amorphous SiO2 surface at a coverage of 4.1 OH per nm², surface O atom (bonded to Si, and to Si of the adsorbate; 0.6 Å below the adsorbate-free surface's top heavy atom; one of 3 alike) beside the adsorbed product of the step O-H* + (O)2SiHCl* → (O)3SiH* + HCl (earlier: SiHCl3 binds at O-H and loses Cl as HCl, then the grafted group loses Cl as HCl to another O-H), at a coverage of 0.69/nm²; r2SCAN on r2SCAN+rVV10 geometries (remark: one small patch, and a learned potential made the glass; the surface is metastable, as it has a lower form; the product may have lower forms); Bader charge on O in the ground state -1.61 e; Bader charge on O in the core-hole state, including the charge of the hole -0.90 e; range of initial-state O 1s core-level shifts among like atoms (max − min) 0.09 eV